We ran RPBE//rev-vdW-DF2 on the reaction Mo(PhMe)2(g) + 6 CH3CH(CH3)OH(g) → Mo(s) + 6 CH3C(CH3)O(g) + 14/3 CH3CHCH2(g) (remark: this method missed its lab check, putting depositions too far uphill) and found that its electronic contribution to the reaction energy is 0.50 eV, its Gibbs free energy change at 200 °C for gaseous reactants and products each at 1 bar is -3.97 eV, its Gibbs free energy change at 300 °C for gaseous reactants and products each at 1 bar is -4.80 eV and its Gibbs free energy change at 400 °C for gaseous reactants and products each at 1 bar is -5.62 eV.
When the reaction Ru(EtCp)(dmpd)(g) + 14 (CH3)2NNH2(g) → Ru(s) + 14 CH3NCH2(g) + 14 HCN(g) + 24 H2(g) (dmpd: 2,4-dimethylpentadienyl) is calculated with optB88-vdW//rev-vdW-DF2 (remark: this method missed its lab check, putting depositions too far uphill), the electronic contribution to the reaction energy is 24.67 eV, the Gibbs free energy change at 200 °C for gaseous reactants and products each at 1 bar is -8.00 eV, the Gibbs free energy change at 300 °C for gaseous reactants and products each at 1 bar is -13.36 eV and the Gibbs free energy change at 400 °C for gaseous reactants and products each at 1 bar is -18.79 eV.